Calculated properties

| formula | system | method | result |
|---|---|---|---|
| third transition state in the aqueous cleavage of the Hf-O bond of Hf(OH)3-OZr(OH)3 (a cluster model of doped or mixed HfO2) by HF with H3O⁺ | 3 further explicit waters, etchant at 1 mol/L, its parts already together, a path on which the metal first binds the new group; at this point: Hf-O breaks | B3LYP-D4/C-PCM | Hf–O distance to the leaving group 2.897 angstrom; magnitude of the imaginary vibrational frequency 86 cm^-1 |
| first transition state for Hf–O bond cleavage in HfF$_3$-OHf(OH)$_3$ (HfO$_2$ cluster model) by HCl in water | 3 further explicit waters, etchant at 1 mol/L, its parts already together, a path on which the metal first binds the new group; at this point: Hf-Cl forms | B3LYP-D4/C-PCM | Hf–O distance to the leaving group 2.081 angstrom; magnitude of the imaginary vibrational frequency 47 cm^-1; Hf-Cl distance (forming bond) 3.632 angstrom; angle between the forming bond and the leaving-group bond 72 deg |
| TS2 structure on the Hf–O cleavage pathway of Hf(OH)$_3$-OHf(OH)$_3$ (a molecular model of HfO$_2$) reacting with HF in water | 2 further explicit waters, etchant at 1 mol/L, a path on which the metal first binds the new group; at this point: Hf-O breaks | B3LYP-D4/C-PCM | Hf–O distance to the leaving group 3.401 angstrom; magnitude of the imaginary vibrational frequency 112 cm^-1 |
| transition state of the gas-phase reaction Hf(MeCp)2(CH3)2 + HOSiH2OSiH2OH → Hf(OSiH2OSiH2OH)(MeCp)2(CH3) + CH4 | singlet path, step 1 of 2; path: direct proton transfer from the second OH; second reactant: a molecular model of a pair of neighbouring silanols; surface modeled: silica | ωB97X-D3(BJ) | r(Hf–O) for the bond made in the reaction 4.38 angstrom; bond order (Mayer) of the Hf–O bond formed on going from reactants to products 0.02; r(H–C) for the bond made in the reaction 1.59 angstrom; bond order (Mayer) of the H–C bond formed on going from reactants to products 0.25; r(H–O) for the bond made in the reaction 2.15 angstrom; bond order (Mayer) of the H–O bond formed on going from reactants to products 0.00 |
| TS3 for Hf-O bond rupture in the HfO$_2$ model cluster HfF$_3$-OHf(OH)$_3$ by H$_2$O$_2$ in water, with the O-O bond of H$_2$O$_2$ unbroken | 3 further explicit waters, etchant at 1 mol/L, a path on which the metal first binds the new group; at this point: H transfer | B3LYP-D4/C-PCM | Hf–O distance to the leaving group 2.203 angstrom; magnitude of the imaginary vibrational frequency 599 cm^-1 |
| second intermediate formed when HF with H$_3$O⁺ cleaves the Hf-O bond of Hf(OH)F$_2$-OHf(OH)$_3$ (cluster model of HfO$_2$) in water | 3 further explicit waters, etchant at 1 mol/L, its parts already together, a path on which the metal first binds the new group; at this point: with the bond whole and a new group other than water on the metal | B3LYP-D4/C-PCM | Hf–O distance to the leaving group 2.149 angstrom |